Calculations on Sr2Sb2O2Se3 in C2/m with DFT-r2SCAN yield a ΔEf of -1.7 eV atom⁻¹.
With DFT (LDA), we obtain for an I substitutional on S (I_S) in TiS2 in I41/amd (site fraction 1/16) (remark: doubtful: it includes the strain energy of another functional's geometry) an energy of substitution of 0.1 eV.
Calculations on Y8C2BiSb3 in Amm2 with DFT-HSE06 yield a cell volume per atom of 26 A^3/atom.
Calculations on the Al5Pd4Mn(110) surface in P4/mmm (thickness t = 4.3 Å) with DFT-r2SCAN yield a net magnetization of 0.4 μB/atom.
Calculations on NbWMo2Si2Ge6 in Imm2 with SevenNet-l3i5 (machine-learned potential) yield a cell volume per atom of 15 A^3/atom.
With DFT-r2SCAN, we obtain for CrMo4V4 in I4/mmm a cell volume per atom of 14 A^3/atom.
With HSEsol, we obtain for PbZr2O2 in I4/mmm an electronic density of states near the Fermi level (within about 0.4 eV) of 0.355 states/eV per atom, a C11 of 177.7 GPa, a C12 of 195.3 GPa, a C13 of 85.41 GPa, a C33 of 234.4 GPa and a C44 of 65.53 GPa.
With r²SCAN+SOC, we obtain for neutral B in an interstitial position (B_i) in Zn2Pt9Hf in P4/mmm (24-atom host supercell) an electronic density of states near the Fermi level (within about 0.4 eV) of 0.508 states/eV per atom.
With DFT-r2SCAN, we obtain for Mn3Au4 in I4/mmm (remark: not the ground state) a ΔEf of -0.3 eV atom⁻¹.
With BEEF-vdW, we obtain for Ge substituting for C (next to 6 Zr) in HfZr3Al2C2 in P3m1 (1 in 8) (remark: doubtful: it includes the strain energy of another functional's geometry) an energy of substitution of 3.2 eV.
With DFT-PBEsol, we obtain for the SnNbTi2(110) surface in Ama2 (thickness t = 10.7 Å) a specific surface energy of 1.9 J/m².
Calculations on the neutral Se self-interstitial (Se_i) in PdRb2Se2 in Immm (35 atoms per supercell, pure elements as reference) with DFT-PBEsol yield an energy of formation of 0.7 eV.